{"formula": "a-InZnO (In:Zn = 1:5)", "case": "O atom (bonded to 2 In and 2 Zn; 3.82 Å from the defect) at an O vacancy with one H 4.0 Å away (charge -1; as H on metal; the missing O was bonded to 4 Zn; the metals nearest to the vacant site are In at 1.9 Å, Zn at 2.0 Å, Zn at 2.0 Å, Zn at 2.0 Å and In at 3.2 Å)", "xc": "HSE06 on r²SCAN geometries", "remark": "such values missed their lab check; a learned potential made the glass; it may ionize in a larger cell; metals trap two of the electrons, and in HSE06 such forms are almost never as stable as charge +1; the sign means little, as η is near 1", "¹⁷O quadrupole coupling constant (C_Q) [MHz]": -2.93}
{"formula": "amorphous In-Ga-Zn oxide (In:Ga:Zn = 1:3:6)", "case": "O atom (bonded to 1 In and 3 Zn; 3.47 Å from the defect) at an O vacancy (charge 0; the missing O was bonded to 1 Ga and 3 Zn; nearest metals Zn at 1.5 Å, Ga at 1.6 Å, Zn at 2.0 Å, Zn at 2.7 Å and Zn at 3.5 Å)", "xc": "r2SCAN", "remark": "such values missed their lab check; a learned potential made the glass", "¹⁷O quadrupole coupling constant (C_Q) [MHz]": -1.07, "η (EFG)": 0.07}
{"formula": "amorphous InGaZnO_x (In/Ga/Zn molar ratio 1/2/1)", "case": "O atom (bonded to 2 Ga and 1 Zn at 1.84 to 1.98 Å), defect-free, quenched sample 7", "xc": "r²SCAN with semicore states", "remark": "such values missed their lab check; a learned potential made the glass", "¹⁷O quadrupole coupling constant (C_Q) [MHz]": 3.81}
{"formula": "a-InZnO (In:Zn = 5:1)", "case": "O atom (bonded to 4 In; 3.64 Å from the defect) at interstitial H (charge -1; as a hydroxyl; nearest metals Zn at 2.6 Å, In at 2.6 Å, In at 2.7 Å, In at 2.8 Å and In at 2.8 Å)", "xc": "LAK on r²SCAN geometries", "remark": "such values missed their lab check; a learned potential made the glass; it may ionize in a larger cell; metals trap two of the electrons, and in HSE06 such forms are almost never as stable as charge +1; includes a lasting rearrangement of the glass", "¹⁷O quadrupole coupling constant (C_Q) [MHz]": -1.14}
{"formula": "amorphous InGaZnO_x (In/Ga/Zn molar ratio 3/1/1)", "case": "O atom (bonded to 2 In and 1 Zn; 3.57 Å from the defect) at an O vacancy holding two H (charge +2; as one H on metal and a hydroxyl; the missing O was bonded to 2 In and 1 Ga; nearest metals Ga at 1.7 Å, In at 2.3 Å, In at 2.9 Å, In at 3.3 Å and Zn at 3.4 Å)", "xc": "LAK on r²SCAN geometries", "remark": "such values missed their lab check; a learned potential made the glass; includes a lasting rearrangement of the glass", "¹⁷O quadrupole coupling constant (C_Q) [MHz]": 5.14}
{"formula": "amorphous Ga2O3", "case": "O atom (bonded to 3 Ga; 3.56 Å from the defect) at interstitial H (charge +1; as a hydroxyl; nearest metals Ga at 2.5 Å, Ga at 2.5 Å, Ga at 2.7 Å, Ga at 2.9 Å and Ga at 3.1 Å)", "xc": "LAK on r²SCAN geometries", "remark": "such values missed their lab check; a learned potential made the glass", "¹⁷O quadrupole coupling constant (C_Q) [MHz]": 3.82}
{"formula": "amorphous InGaZnO_x (In/Ga/Zn molar ratio 1/4/1)", "case": "O atom (bonded to 1 In, 1 Ga and 1 Zn; 2.64 Å from the defect) at interstitial H (charge -1; as H on metal; nearest metals Ga at 1.6 Å, Ga at 1.8 Å, Zn at 2.8 Å, Ga at 3.1 Å and In at 3.2 Å)", "xc": "HSE06 on r²SCAN geometries", "remark": "such values missed their lab check; a learned potential made the glass; usually not the lowest form at this charge; the sign means little, as η is near 1", "¹⁷O quadrupole coupling constant (C_Q) [MHz]": 5.32}
{"formula": "amorphous InGaZnO_x (In/Ga/Zn molar ratio 2/3/1)", "case": "O atom (bonded to 2 In, 1 Ga and 1 Zn; 2.49 Å from the defect) at interstitial H (charge -1; as H on metal; nearest metals Ga at 1.9 Å, Ga at 2.0 Å, In at 2.0 Å, Zn at 2.6 Å and In at 3.3 Å)", "xc": "LAK on r²SCAN geometries", "remark": "such values missed their lab check; a learned potential made the glass; usually not the lowest form at this charge; the sign means little, as η is near 1", "¹⁷O quadrupole coupling constant (C_Q) [MHz]": -2.16}
{"formula": "amorphous In₂O₃ (a-In₂O₃)", "case": "O atom (bonded to 3 In; 3.56 Å from the defect) at an O vacancy with one H 2.8 Å away (charge -1; as H on metal; the missing O was bonded to 4 In; the metals nearest to the vacant site are In at 1.8 Å, In at 2.1 Å, In at 2.1 Å, In at 2.6 Å and In at 3.7 Å)", "xc": "LAK on r²SCAN geometries", "remark": "such values missed their lab check; a learned potential made the glass; it may ionize in a larger cell; metals trap two of the electrons, and in HSE06 such forms are almost never as stable as charge +1", "¹⁷O quadrupole coupling constant (C_Q) [MHz]": 4.35}
{"formula": "amorphous Ga-Zn oxide (Ga:Zn = 1:2)", "case": "O atom (neighbours Zn at 1.88 Å (which has 4 O), Zn at 1.89 Å (3 O), Zn at 1.91 Å (4 O); 3.21 Å from the defect) at an O vacancy (charge 0; the missing O was bonded to 1 Ga and 3 Zn; nearest metals Zn at 1.6 Å, Zn at 1.7 Å, Ga at 1.8 Å, Zn at 2.3 Å and Zn at 3.5 Å)", "xc": "LAK on r²SCAN geometries", "remark": "such values missed their lab check; a learned potential made the glass", "¹⁷O quadrupole coupling constant (C_Q) [MHz]": 4.30, "η (EFG)": 0.31}
{"formula": "amorphous In-Ga oxide (In:Ga = 1:1)", "case": "O atom (bonded to 1 In and 2 Ga; 3.45 Å from the defect) at interstitial H (charge +1; as a hydroxyl; nearest metals In at 2.5 Å, Ga at 2.7 Å, In at 2.7 Å, In at 2.8 Å and Ga at 2.9 Å)", "xc": "HSE06 on r²SCAN geometries", "remark": "such values missed their lab check; a learned potential made the glass", "¹⁷O quadrupole coupling constant (C_Q) [MHz]": 4.70}
{"formula": "amorphous In-Zn oxide (In:Zn = 2:1)", "case": "O atom (bonded to 2 In and 2 Zn at 2.03 to 2.21 Å), defect-free, quenched sample 4", "xc": "r²SCAN with semicore states", "remark": "such values missed their lab check; a learned potential made the glass", "¹⁷O quadrupole coupling constant (C_Q) [MHz]": 3.40}
{"formula": "amorphous InGaZnO_x (In/Ga/Zn molar ratio 3/1/2)", "case": "O atom (bonded to 3 In and 1 Ga; to 2 In and 2 Ga without the defect; 3.57 Å from the defect) at an O vacancy (charge +2; the missing O was bonded to 2 In, 1 Ga and 1 Zn; nearest metals In at 1.9 Å, Ga at 2.0 Å, In at 2.6 Å, In at 2.9 Å and Zn at 3.2 Å)", "xc": "LAK on r²SCAN geometries", "remark": "such values missed their lab check; a learned potential made the glass; includes a lasting rearrangement of the glass", "¹⁷O quadrupole coupling constant (C_Q) [MHz]": 2.16}
{"formula": "amorphous In-Ga-Zn oxide (In:Ga:Zn = 3:2:1)", "case": "O atom (bonded to 2 In and 1 Ga; to 2 In and 2 Ga without the defect; 2.90 Å from the defect) at interstitial H (charge -1; as a hydroxyl; nearest metals Zn at 2.2 Å, Zn at 2.4 Å, Zn at 2.5 Å, In at 3.0 Å and In at 3.1 Å)", "xc": "HSE06 on r²SCAN geometries", "remark": "such values missed their lab check; a learned potential made the glass; the structure isn't a minimum in HSE06; it may ionize in a larger cell; metals trap two of the electrons, and in HSE06 such forms are almost never as stable as charge +1", "¹⁷O quadrupole coupling constant (C_Q) [MHz]": 4.73}
{"formula": "amorphous InGaZnO_x (In/Ga/Zn molar ratio 5/1/3)", "case": "O atom (bonded to 1 In and 2 Zn; 4.00 Å from the defect) at interstitial H (charge +1; as a hydroxyl; nearest metals Ga at 2.5 Å, In at 2.6 Å, In at 2.6 Å, In at 2.9 Å and In at 3.1 Å)", "xc": "r2SCAN", "remark": "such values missed their lab check; a learned potential made the glass", "¹⁷O quadrupole coupling constant (C_Q) [MHz]": 4.41, "η (EFG)": 0.33}
{"formula": "a-InZnO (In:Zn = 1:1)", "case": "O atom (bonded to 4 In; to 3 In without the defect; 2.56 Å from the defect) at an O vacancy with one H 3.4 Å away (charge -1; as H on metal; the missing O was bonded to 3 In and 1 Zn; the metals nearest to the vacant site are Zn at 1.6 Å, In at 1.9 Å, In at 1.9 Å, In at 2.8 Å and In at 3.4 Å)", "xc": "LAK on r²SCAN geometries", "remark": "such values missed their lab check; a learned potential made the glass; it may ionize in a larger cell; metals trap two of the electrons, and in HSE06 such forms are almost never as stable as charge +1", "¹⁷O quadrupole coupling constant (C_Q) [MHz]": 2.20}
{"formula": "amorphous InGaZnO_x (In/Ga/Zn molar ratio 2/1/3)", "case": "O atom (bonded to 2 In and 2 Zn; 2.83 Å from the defect) at interstitial H (charge -1; as H on metal; nearest metals Zn at 1.7 Å, Zn at 1.7 Å, Zn at 2.5 Å, Zn at 2.7 Å and In at 3.0 Å)", "xc": "r2SCAN", "remark": "such values missed their lab check; a learned potential made the glass; usually not the lowest form at this charge; includes a lasting rearrangement of the glass; the sign means little, as η is near 1", "¹⁷O quadrupole coupling constant (C_Q) [MHz]": -2.44, "η (EFG)": 0.99}
{"formula": "a-GaZnO (Ga:Zn = 1:5)", "case": "O atom (bonded to 5 Zn at 2.01 to 2.13 Å), defect-free, quenched sample 3", "xc": "LAK on r²SCAN geometries", "remark": "such values missed their lab check; a learned potential made the glass", "¹⁷O quadrupole coupling constant (C_Q) [MHz]": 2.34}
{"formula": "amorphous InGaZnO_x (In/Ga/Zn molar ratio 5/1/6)", "case": "O atom (bonded to 2 In and 2 Zn at 1.98 to 2.33 Å), defect-free, quenched sample 5", "xc": "r²SCAN with semicore states", "remark": "such values missed their lab check; a learned potential made the glass", "¹⁷O quadrupole coupling constant (C_Q) [MHz]": 1.74}
{"formula": "a-InGaO (In:Ga = 1:5)", "case": "O atom (bonded to 3 Ga; 2.69 Å from the defect) at an O vacancy with one H 3.0 Å away (charge -1; as H on metal; the missing O was bonded to 3 Ga; the metals nearest to the vacant site are Ga at 1.4 Å, Ga at 1.7 Å, Ga at 2.2 Å, Ga at 3.5 Å and Ga at 3.5 Å)", "xc": "LAK on r²SCAN geometries", "remark": "such values missed their lab check; a learned potential made the glass; metals trap two of the electrons, and in HSE06 such forms are almost never as stable as charge +1; includes a lasting rearrangement of the glass", "¹⁷O quadrupole coupling constant (C_Q) [MHz]": 3.63}
{"formula": "a-InGaO (In:Ga = 3:1)", "case": "O atom (bonded to 3 In and 1 Ga; 2.68 Å from the defect) at an O vacancy holding one H (charge +1; as H on metal; the missing O was bonded to 3 In and 1 Ga; nearest metals Ga at 2.0 Å, In at 2.1 Å, In at 2.2 Å, In at 2.4 Å and In at 3.6 Å)", "xc": "LAK on r²SCAN geometries", "remark": "such values missed their lab check; a learned potential made the glass", "¹⁷O quadrupole coupling constant (C_Q) [MHz]": -1.99}
{"formula": "a-InGaO (In:Ga = 2:1)", "case": "O atom (bonded to 3 In; 2.95 Å from the defect) at an O vacancy holding two H (charge 0; as two H on metals; the missing O was bonded to 1 In and 2 Ga; nearest metals Ga at 2.0 Å, Ga at 2.1 Å, In at 2.4 Å, In at 2.9 Å and Ga at 3.6 Å)", "xc": "r2SCAN", "remark": "such values missed their lab check; a learned potential made the glass", "¹⁷O quadrupole coupling constant (C_Q) [MHz]": 4.55, "η (EFG)": 0.69}
{"formula": "amorphous InGaZnO_x (In/Ga/Zn molar ratio 4/2/3)", "case": "O atom (bonded to 3 In and 1 Zn; 3.40 Å from the defect) at an O vacancy holding one H (charge -1; as H on metal; the missing O was bonded to 2 In and 1 Ga; nearest metals In at 1.8 Å, In at 1.8 Å, Ga at 2.1 Å, In at 3.1 Å and Ga at 3.2 Å)", "xc": "LAK on r²SCAN geometries", "remark": "such values missed their lab check; a learned potential made the glass; it may ionize in a larger cell; metals trap two of the electrons, and in HSE06 such forms are almost never as stable as charge +1", "¹⁷O quadrupole coupling constant (C_Q) [MHz]": 2.42}
{"formula": "amorphous InGaZnO_x (In/Ga/Zn molar ratio 10/1/1)", "case": "O atom (bonded to 2 In and 1 Ga at 1.80 to 2.10 Å), defect-free, quenched sample 6", "xc": "r²SCAN with semicore states", "remark": "such values missed their lab check; a learned potential made the glass", "¹⁷O quadrupole coupling constant (C_Q) [MHz]": 5.26}